When a hexagonal Y3CoAl3Sn2(10-10) slab (space group No. 189) (d_slab = 12.4 Å) is calculated with r2SCAN+rVV10, the average DOS within approximately ±0.2 eV of the Fermi level is 0.540 states/eV per atom.
When HfV3C4 (space group R-3m) is calculated with DFT-HSE06, the average DOS within approximately ±0.2 eV of the Fermi level is 0.365 states/eV per atom.
When a tetragonal Ti2Pt(100) slab (space group No. 139) (d_slab = 7.8 Å) is calculated with DFT-PBEsol, the average DOS within approximately ±0.2 eV of the Fermi level is 1.193 states/eV per atom.
We ran r2SCAN+rVV10 on a hexagonal Ca3IrAl3Si2(10-10) slab (space group No. 189) (d_slab = 17.8 Å) and found that its average DOS within approximately ±0.2 eV of the Fermi level is 0.585 states/eV per atom.
We ran DFT-HSE06 on a hexagonal La3AuAl3Si2(10-10) slab (space group No. 189) (d_slab = 18.7 Å) and found that its average DOS within approximately ±0.2 eV of the Fermi level is 0.376 states/eV per atom.
We ran rVV10 on a two-dimensional crystal of monoclinic V2Pt3Se5Te5 (space group No. 8) (1-layer slab) and found that its average DOS within approximately ±0.2 eV of the Fermi level is 0.443 states/eV per atom, its degree of spin polarisation around EF is 44.60 % and its largest local spin magnetic moment μ_spin is 1.107 μB.
We ran LDA+SOC on SrPdMnGe2 (space group I-4m2) and found that its average DOS within approximately ±0.2 eV of the Fermi level is 0.658 states/eV per atom, its largest local spin magnetic moment μ_spin is 2.825 μB and its largest orbital moment magnitude on any atom is 0.006 μB.
We ran DFT-PBEsol on the (001) surface of Au5Ag2In3 (space group C2/c) (7.7 Å film) and found that its average DOS within approximately ±0.2 eV of the Fermi level is 0.381 states/eV per atom.
We ran DFT-PBEsol on tetragonal BaSr4Ca (space group No. 123) and found that its average DOS within approximately ±0.2 eV of the Fermi level is 1.216 states/eV per atom.
When a tetragonal RhNi3(100) slab (space group No. 139) (d_slab = 7.1 Å) is calculated with DFT-HSE06 (remark: doubtful: the cells may be in different spin or electronic states, so their differences needn't come from the stated change), the average DOS within approximately ±0.2 eV of the Fermi level is 0.232 states/eV per atom, the degree of spin polarisation around EF is -1.56 % and the largest local spin magnetic moment μ_spin is 1.161 μB.
When a monoclinic VMoAs4(010) slab (space group No. 8) (d_slab = 6.5 Å) is calculated with DFT (LDA), the average DOS within approximately ±0.2 eV of the Fermi level is 0.474 states/eV per atom.
When a thin film exposing the (001) face of VMo11 (thickness ≈ 13 Å, indexed as {110} in the underlying cubic cell) is calculated with DFT-r2SCAN, the average DOS within approximately ±0.2 eV of the Fermi level is 0.662 states/eV per atom.
We ran DFT-PBEsol on a tetragonal La4InTe3(100) slab (space group No. 139) (d_slab = 9.6 Å) and found that its average DOS within approximately ±0.2 eV of the Fermi level is 0.528 states/eV per atom.
We ran SOGGA on a tetragonal Sr3CaZn2(110) slab (space group No. 99) (d_slab = 10.9 Å) and found that its average DOS within approximately ±0.2 eV of the Fermi level is 1.014 states/eV per atom.
When a monoclinic La2NiAgZn(001) slab (space group No. 11) (d_slab = 13.8 Å) is calculated with DFT-PBEsol, the average DOS within approximately ±0.2 eV of the Fermi level is 0.806 states/eV per atom.
We ran DFT-HSE06 on a trigonal ScAl2Si2(0001) slab (space group No. 164) (d_slab = 18.5 Å) and found that its average DOS within approximately ±0.2 eV of the Fermi level is 0.362 states/eV per atom.